First-principles data

With PBEsol at r2SCAN's lattice, we obtain for Al on Sc's site next to a vacancy of O in cubic Sc2O3 (Ia-3) (charge +1, C1 symmetry) a minimum Al-O bond distance at the defect site of 1.852 angstrom.